La3Pt2In3 [P-62m]; DFT-PBEsol; density of states within about 0.4 eV of the Fermi energy 0.646 states/eV per atom